Calculated properties

Al₇Mg₆ (R3̄m) | r2SCAN | TCR at room temperature: 0.38 % per K | specific electrical resistance at 77 K: 1.2 μΩ cm | 300 K resistivity of a 8 nm line along the most conductive of the three axes: 18 μΩ cm | current-weighted MFP at room temperature: 12 nm | Drude scattering time τ at room temperature: 12 fs | carrier thermal conductivity at room temperature according to the Wiedemann–Franz law: 76 W m⁻¹ K⁻¹
InCrB₂O₆ (R3̄), at 600 K | r2SCAN+U | lattice thermal conductivity along the a axis: 10 W m⁻¹ K⁻¹ | lattice thermal conductivity κl in the b direction: 10 W m⁻¹ K⁻¹ | lattice thermal conductivity κl in the c direction: 8.3 W m⁻¹ K⁻¹